First-principles data

crystal, space group, case, theory, remark, surface energy [J/m^2]
Ga₈Pd₃Tb₃, Imm2, (121) surface, r²SCAN, -, 1.2
Ti(OH)4, Fdd2, (011) surface, r²SCAN+U+rVV10, -, 0.6
Cu3S2, P-421m, (100) surface, r²SCAN, -, 0.6
Hf₄ScN₅, I4/m, (310) surface, r²SCAN, -, 1.7
SrBiO2Cl, I4mm, (105) surface, r²SCAN+rVV10, may be polar, 0.6
As₂S₉, I2₁3, (110) surface, r²SCAN+rVV10, may be polar, 0.1
NiTe₃, C2/m, "(113̄) surface, NSP calculation", r²SCAN+rVV10, -, 0.3
Sr12Ca4BiAs3Te10, Pm, (115) surface, r²SCAN+rVV10, -, 0.5